First-principles data

| compound | space group | case | functional | remark | near-Fermi-level density of states (DOS, window half-width ≈ 0.2 eV) [states/eV per atom] |
|---|---|---|---|---|---|
| PdYMg | - | (001) thin film, approximately 13 Å thick, indexed in the unit cell of the ordered structure | SOGGA | - | 0.797 |
| tetragonal MgSrBa2 | P4/mmm, no. 123 | (110)-oriented surface, t_film = 18.3 Å | DFT (LDA) | doubtful | 1.384 |